Calculated properties

Within LDA on r2SCAN+rVV10 geometries, an isolated slab with 6 metal-atom layers built from bulk P21/c Hf0.5Zr0.5O2 in the (001) orientation (Hf and Zr in alternate planes, 2×1 cell, bare, doped with 1 Mg for Hf and 1 O vacancy per 53 Å² cell, dopants in the outermost cation layer at the face with the lower vacuum level before doping) (remark: the same calculation in r2SCAN+rVV10 missed its lab check) is found to have a dopant segregation energy referenced to the mid-film site, negative when segregation is favored of -1.745 eV per Mg.